Computed values

Calculations on ScCuSTe (C2/m) with SCAN (remark: doubtful: it includes the strain energy of another functional's geometry) yield a formation enthalpy of -1.17 eV/atom. With MACE-MPA-0 (machine-learned potential), we obtain for Y4Ag3AuTe2 (Imm2) a formation enthalpy of -0.75 eV/atom. With HSE06, we obtain for HfCu4Al3 (P4/mmm) (remark: doubtful: it includes the strain energy of another functional's geometry) a formation enthalpy of -0.23 eV/atom. Calculations on V3C2N (Immm) with r2SCAN yield a formation enthalpy of -0.79 eV/atom. Calculations on Ba6Bi2SbBr3 (C2/m) with r2SCAN yield a formation enthalpy of -1.79 eV/atom. With r²SCAN+SOC, we obtain for Mo2Ru3Ag3 (Amm2) a formation enthalpy of 0.41 eV/atom. With rev-vdW-DF2, we obtain for PtPd (P-6m2) a formation enthalpy of 0.02 eV/atom. Calculations on InGa3PSb3 (P3m1) with HSE06 yield a formation enthalpy of -0.19 eV/atom.